BaZn2GaSn (Fmm2, #42) by DFT-r2SCAN => average DOS within approximately ±0.4 eV of the Fermi level 0.322 states/eV per atom, maximum zone-centre phonon frequency ω_max of the modelled cell 178.8 cm^-1
AlGa2P2Sb (Imm2, #44) by DFT-PBEsol => mean atomic volume 22.8 Å³/atom
In3Sb2 (P-3m1, #164) by SCAN => average DOS within approximately ±0.2 eV of the Fermi level 0.376 states/eV per atom
anhydrite (CaSO4) (Cmcm) by DFT-HSE06 => calculated min. direct gap 8.602 eV
ordered Ga1.5Al1.5N2As (P3m1, #156) by DFT-PBEsol => lowest optical phonon frequency at Γ (imaginary shown as negative) 41.62 cm^-1
HfNbMn2 (P4/mmm, #123) by DFT-PBEsol => bulk modulus K 204 GPa
YFe2SiGe (I4mm, #107) by DFT-PBEsol => theoretical density 6.693 g/cc, mean distance to the closest neighbouring atom 2.412 Å, avg. distance from Ge to its 5 NNs 2.361 Å, avg. distance from Si to its 5 NNs 2.297 Å
Bi2Se5 (Fdd2, #43) by DFT-PBEsol => mean atomic volume 34.2 Å³/atom